DFT results

[PBEsol] trigonal In2NP [P3m1]: lowest optical phonon at the zone centre (negative if imaginary) = 57.35 cm⁻¹
[LDA] monoclinic gallium indium yttrium nitride GaInY2N4 [P2/m]: lowest optical phonon at the zone centre (negative if imaginary) = -25.10 cm⁻¹
[PBE] orthorhombic nickel silicide NiSi [Pmmn], 4 GPa: lowest optical phonon at the zone centre (negative if imaginary) = 179.2 cm⁻¹
[PET-OMat-S (machine-learned potential)] trigonal titanium tantalum niobium nitride TiTaNbN3 [P3m1]: lowest optical phonon at the zone centre (negative if imaginary) = 95.26 cm⁻¹
[PBE+D3(BJ)] trigonal Ga2TeSe [P-3m1], uniaxial strain ε = -1.2% along [0001]: lowest optical phonon at the zone centre (negative if imaginary) = 21.60 cm⁻¹
[MACE-MPA-0 (machine-learned potential)] Zr2GeSiTe8 [Pmmm]: lowest optical phonon at the zone centre (negative if imaginary) = -51.15 cm⁻¹
[PBE] HfOs [Pm-3m], +1% biaxial strain in the (111) plane: lowest optical phonon at the zone centre (negative if imaginary) = 142.5 cm⁻¹
[MACE-MPA-0 (machine-learned potential)] cubic BeSO4 [F-43m]: lowest optical phonon at the zone centre (negative if imaginary) = -160.6 cm⁻¹
[EDIP (force field)] 4H-SiC: lowest optical phonon at the zone centre (negative if imaginary) = 205.9 cm⁻¹
[MACE-MPA-0 (machine-learned potential)] tetragonal lanthanum ruthenium indium oxide La2RuInO6 [I4/m]: lowest optical phonon at the zone centre (negative if imaginary) = -166.4 cm⁻¹
[RPBE] MnRhNiSi [F-43m]: lowest optical phonon at the zone centre (negative if imaginary) = 145.1 cm⁻¹
[LDA] orthorhombic yttrium niobium oxide YNbO4 [Cmmm]: lowest optical phonon at the zone centre (negative if imaginary) = -135.9 cm⁻¹